Simulation summary

Q: What does LAK on r2SCAN geometries give for a Ga atom (bonded to 4 O at 1.82 to 1.98 Å) in amorphous InGaZnO_x (In/Ga/Zn molar ratio 3/1/1) (quenched, defect-free, sample ID 5) (remark: such values missed their lab check; a learned potential made the glass)?
A: The NQCC C_Q for Ga-71 is 26.5 MHz.

Task: estimate the r2SCAN with semicore states result for a Ga atom (bonded to 4 O at 1.82 to 1.86 Å) in amorphous In-Ga oxide (In:Ga = 1:5) (defect-free, quenched sample 5) (remark: such values missed their lab check; a learned potential made the glass).
Answer: NQCC C_Q for Ga-71 -19.0 MHz

Q: What does r2SCAN with semicore states give for a Ga atom (bonded to 4 O at 1.82 to 1.92 Å) in In-Ga-O in the amorphous phase (In:Ga at. ratio 3:1) (quenched, defect-free, sample ID 5) (remark: such values missed their lab check; a learned potential made the glass)?
A: The NQCC C_Q for Ga-71 is 23.3 MHz.

Q: What does r2SCAN meta-GGA give for a Ga atom (bonded to 4 O; 3.58 Å from the defect) at an O vacancy (charge 0; the missing O was bonded to 2 Ga and 1 Zn; nearest metals Ga at 1.5 Å, Ga at 1.7 Å, Ga at 3.5 Å, Ga at 3.6 Å and Zn at 3.6 Å) in Ga-Zn-O in the amorphous phase (Ga:Zn at. ratio 1:1) (remark: such values missed their lab check; a learned potential made the glass; includes a lasting rearrangement of the glass)?
A: The NQCC C_Q for Ga-71 is 9.5 MHz and the η (EFG) is 0.53.

Task: estimate the HSE06 on r2SCAN geometries result for a Ga atom (bonded to 5 O; 3.02 Å from the defect) at an O vacancy holding two H (charge 0; as two H on metals; the missing O was bonded to 3 In and 1 Zn; nearest metals Zn at 2.3 Å, In at 2.3 Å, In at 2.4 Å, In at 2.5 Å and In at 3.0 Å) in amorphous InGaZnO_x (In/Ga/Zn molar ratio 1/3/6) (remark: such values missed their lab check; a learned potential made the glass).
Answer: NQCC C_Q for Ga-71 -19.3 MHz

Task: estimate the r2SCAN meta-GGA result for a Ga atom (bonded to 5 O; 2.45 Å from the defect) at interstitial H (charge +1; as a hydroxyl; nearest metals Ga at 2.3 Å, Ga at 2.5 Å, In at 2.7 Å, In at 2.8 Å and Ga at 3.3 Å) in In-Ga-O in the amorphous phase (In:Ga at. ratio 1:1) (remark: such values missed their lab check; a learned potential made the glass; includes a lasting rearrangement of the glass; the sign means little, as η is near 1).
Answer: NQCC C_Q for Ga-71 17.6 MHz and η (EFG) 0.91

Task: estimate the LAK on r2SCAN geometries result for a Ga atom (bonded to 5 O at 1.87 to 2.03 Å) in amorphous Ga-Zn oxide (Ga:Zn = 2:1) (defect-free, quenched sample 7) (remark: such values missed their lab check; a learned potential made the glass).
Answer: NQCC C_Q for Ga-71 28.1 MHz

Task: estimate the r2SCAN with semicore states result for a Ga atom (bonded to 5 O at 1.86 to 2.07 Å) in In-Ga-O in the amorphous phase (In:Ga at. ratio 1:2) (quenched, defect-free, sample ID 4) (remark: such values missed their lab check; a learned potential made the glass; the sign means little, as η is near 1).
Answer: NQCC C_Q for Ga-71 -28.6 MHz

Q: What does HSE06 on r2SCAN geometries give for a Ga atom (bonded to 4 O; 3.68 Å from the defect) at an O vacancy holding one H (charge +1; as H on metal; the missing O was bonded to 1 In, 1 Ga and 2 Zn; nearest metals In at 2.0 Å, Zn at 2.1 Å, Zn at 2.3 Å, Ga at 2.5 Å and In at 3.6 Å) in amorphous InGaZnO_x (In/Ga/Zn molar ratio 3/2/1) (remark: such values missed their lab check; a learned potential made the glass; includes a lasting rearrangement of the glass)?
A: The NQCC C_Q for Ga-71 is 4.5 MHz.

Task: estimate the HSE06 on r2SCAN geometries result for a Ga atom (bonded to 4 O; 3.68 Å from the defect) at interstitial H (charge -1; as H on metal; nearest metals Ga at 1.6 Å, Ga at 2.0 Å, Ga at 3.1 Å, Ga at 3.6 Å and Ga at 3.6 Å) in Ga2O3 in the amorphous state (remark: such values missed their lab check; a learned potential made the glass; usually not the lowest form at this charge).
Answer: NQCC C_Q for Ga-71 -18.1 MHz

Q: What does r2SCAN with semicore states give for a Ga atom (bonded to 5 O at 1.86 to 2.15 Å) in amorphous Ga-Zn oxide (Ga:Zn = 5:1) (defect-free, quenched sample 3) (remark: such values missed their lab check; a learned potential made the glass)?
A: The NQCC C_Q for Ga-71 is -15.3 MHz.

Task: estimate the LAK on r2SCAN geometries result for a Ga atom (bonded to 4 O at 1.83 to 1.87 Å) in Ga-Zn-O in the amorphous phase (Ga:Zn at. ratio 1:2) (quenched, defect-free, sample ID 6) (remark: such values missed their lab check; a learned potential made the glass).
Answer: NQCC C_Q for Ga-71 14.8 MHz

Task: estimate the LAK on r2SCAN geometries result for a Ga atom (bonded to 5 O at 1.89 to 1.98 Å) in In-Ga-O in the amorphous phase (In:Ga at. ratio 2:1) (quenched, defect-free, sample ID 8) (remark: such values missed their lab check; a learned potential made the glass).
Answer: NQCC C_Q for Ga-71 -10.7 MHz

Q: What does LAK on r2SCAN geometries give for a Ga atom (bonded to 4 O at 1.84 to 1.91 Å) in amorphous InGaZnO_x (In/Ga/Zn molar ratio 2/1/3) (quenched, defect-free, sample ID 7) (remark: such values missed their lab check; a learned potential made the glass)?
A: The NQCC C_Q for Ga-71 is 14.3 MHz.

Task: estimate the r2SCAN meta-GGA result for a Ga atom (bonded to 4 O; 3.93 Å from the defect) at an O vacancy (charge 0; the missing O was bonded to 3 Ga; nearest metals Ga at 1.4 Å, Ga at 1.7 Å, Ga at 2.4 Å, Ga at 3.5 Å and In at 3.6 Å) in amorphous In-Ga-Zn oxide (In:Ga:Zn = 1:4:1) (remark: such values missed their lab check; a learned potential made the glass).
Answer: NQCC C_Q for Ga-71 -16.9 MHz and η (EFG) 0.74

Task: estimate the HSE06 on r2SCAN geometries result for a Ga atom (with a share of the trapped electrons; neighbours O at 1.87, 1.90 and 1.91 Å; nearest metal Ga at 2.54 Å; 1.59 Å from the defect) at an O vacancy with one H 2.2 Å away (charge -1; as H on metal; the missing O was bonded to 2 Ga and 1 Zn; the metals nearest to the vacant site are Ga at 1.6 Å, Ga at 1.6 Å, Zn at 2.1 Å, Ga at 3.2 Å and Zn at 3.4 Å) in a-InGaZnO4 obtained at a quenching rate of 3 K ps⁻¹ (remark: such values missed their lab check; a learned potential made the glass; metals trap two of the electrons, and in HSE06 such forms are almost never as stable as charge +1).
Answer: NQCC C_Q for Ga-71 -13.7 MHz and η (EFG) 0.89

Task: estimate the r2SCAN meta-GGA result for a Ga atom (bonded to 5 O; 3.39 Å from the defect) at an O vacancy holding one H (charge -1; as H on metal; the missing O was bonded to 2 In and 2 Zn; nearest metals Zn at 1.8 Å, In at 1.9 Å, In at 1.9 Å, Zn at 2.5 Å and Zn at 3.1 Å) in amorphous In-Ga-Zn oxide (In:Ga:Zn = 5:1:6) (remark: such values missed their lab check; a learned potential made the glass; the structure isn't a minimum in HSE06; metals trap two of the electrons, and in HSE06 such forms are almost never as stable as charge +1).
Answer: NQCC C_Q for Ga-71 -26.3 MHz and η (EFG) 0.36

Q: What does LAK on r2SCAN geometries give for a Ga atom (bonded to 4 O; 3.19 Å from the defect) at an O vacancy holding one H (charge +1; as H on metal; the missing O was bonded to 1 In, 1 Ga and 1 Zn; nearest metals Ga at 1.8 Å, Zn at 2.3 Å, In at 2.6 Å, Ga at 3.2 Å and Zn at 3.3 Å) in amorphous InGaZnO_x (In/Ga/Zn molar ratio 1/2/1) (remark: such values missed their lab check; a learned potential made the glass)?
A: The NQCC C_Q for Ga-71 is -9.2 MHz.

Q: What does LAK on r2SCAN geometries give for a Ga atom (bonded to 4 O; 2.08 Å from the defect) at an O vacancy with one H 3.9 Å away (charge -1; as H on metal; the missing O was bonded to 1 In, 2 Ga and 1 Zn; the metals nearest to the vacant site are Zn at 1.5 Å, Ga at 1.8 Å, Ga at 2.1 Å, Zn at 2.6 Å and In at 3.6 Å) in amorphous In-Ga-Zn oxide (In:Ga:Zn = 2:3:1) (remark: such values missed their lab check; a learned potential made the glass; metals trap two of the electrons, and in HSE06 such forms are almost never as stable as charge +1; the sign means little, as η is near 1)?
A: The NQCC C_Q for Ga-71 is -25.4 MHz.

Task: estimate the r2SCAN meta-GGA result for a Ga atom (bonded to 4 O; 3.04 Å from the defect) at an O vacancy (charge +2; the missing O was bonded to 1 In, 2 Ga and 1 Zn; nearest metals Ga at 2.1 Å, Ga at 2.3 Å, In at 2.7 Å, Ga at 3.0 Å and Zn at 3.0 Å) in amorphous InGaZnO_x (In/Ga/Zn molar ratio 2/1/1) (remark: such values missed their lab check; a learned potential made the glass; includes a lasting rearrangement of the glass).
Answer: NQCC C_Q for Ga-71 21.0 MHz and η (EFG) 0.35

Task: estimate the HSE06 on r2SCAN geometries result for a Ga atom (bonded to 4 O; 3.87 Å from the defect) at interstitial H (charge -1; as H on metal; nearest metals Zn at 1.6 Å, Zn at 1.8 Å, Zn at 3.0 Å, Zn at 3.6 Å and Ga at 3.7 Å) in amorphous InGaZnO_x (In/Ga/Zn molar ratio 3/1/2) (remark: such values missed their lab check; a learned potential made the glass; usually not the lowest form at this charge; includes a lasting rearrangement of the glass).
Answer: NQCC C_Q for Ga-71 19.8 MHz

Task: estimate the LAK on r2SCAN geometries result for a Ga atom (bonded to 4 O; 3.97 Å from the defect) at interstitial H (charge -1; as H on metal; nearest metals Zn at 1.6 Å, Zn at 1.7 Å, In at 2.9 Å, In at 2.9 Å and Zn at 3.0 Å) in amorphous InGaZnO_x (In/Ga/Zn molar ratio 1/1/4) (remark: such values missed their lab check; a learned potential made the glass; usually not the lowest form at this charge).
Answer: NQCC C_Q for Ga-71 11.5 MHz